We ran PBEsol on r2SCAN+rVV10 geometries on c-CeO2(111) (fluorite, Fm-3m, free-standing slab, 5 cation layers) (3 substitutional (NH)_O per 51 Å² of each surface) (remark: not checked against measurements) and found that its surface formation energy (mean of both faces, relative to the crystal and free NH3 and H2O at 0 K) is 2.05 J/m^2, its energy relative to the bulk cubic (fluorite, Fm-3m) phase and free NH3 and H2O at 0 K is 654.0 meV per cation and its surface functionalization energy per O replaced by NH (from the bare film, reactant NH3, byproduct H2O, negative if downhill) is 1.303 eV.
We ran PBEsol on r2SCAN+rVV10 geometries on free-standing GeO2 in the rutile structure (P42/mnm, (001) slab, thickness = 10 cation layers) (2×2 slab, coverage of 8 H2O per 78 Å² on each face) (remark: the same calculation in r2SCAN+rVV10 missed its lab check) and found that its surface formation energy (mean of both faces, relative to the crystal and free H2O at 0 K) is -0.56 J/m^2 and its ΔE per adsorbed H2O with respect to the clean film (negative when adsorption is favored) is -1.644 eV.
When a freestanding (001)-oriented tetragonal Hf0.5Zr0.5O2 (P42/nmc) thin film with a thickness of 8 cation layers (planes indexed in a 3.6 × 3.6 × 5.2 Å lattice, alternating hafnium and zirconium planes, 2 F replacing oxygen at each of 2 site(s) per 26 Å² per face) is calculated with PBEsol on r2SCAN+rVV10 geometries (remark: not checked against measurements; it may have no barrier to the lower form; only metastable), the surface formation energy (mean of both faces, relative to the crystal and free HF and H2O at 0 K) is -0.76 J/m^2, the energy measured from bulk monoclinic (P21/c) and reservoirs of free HF and H2O at 0 K is -46.2 meV per cation, the energy of the exchange reaction between the bare film and HF, evolving H2O, per O replaced by 2 F (negative if exothermic) is -1.729 eV and the unsigned vacuum potential jump ΔV_vac between opposite faces is 0.04 eV.
We ran one-shot HSE06 on r2SCAN+rVV10 orbitals and geometries on a free-standing (201) film of 12 cation layers cut from antipolar orthorhombic (Pbca) ZrO2 (indexed on a 10.1 × 5.3 × 5.1 Å cell, bare) (remark: not checked against measurements) and found that its surface formation energy (mean of both faces) is 1.44 J/m^2, its total energy relative to the bulk m-phase (P21/c) is 336.9 meV per cation and its bulk energy of the parent phase with respect to monoclinic P21/c bulk is 54.5 meV per cation.